DFT results

According to HSE06 with spin-orbit coupling, CdSb2 (No. 141) has a spin–orbit lowering of the HSE06 gap Eg of 0.00 eV and an energy gap Eg from HSE06 neglecting spin-orbit interaction of 0.00 eV. According to HSE06 with spin-orbit coupling, BiScS2 (C2/c) has a spin–orbit lowering of the HSE06 gap Eg of 0.00 eV. According to HSE06 with spin-orbit coupling, Pb2SbBr (No. 166) has a spin–orbit lowering of the HSE06 gap Eg of 0.09 eV and an energy gap Eg from HSE06 neglecting spin-orbit interaction of 0.09 eV.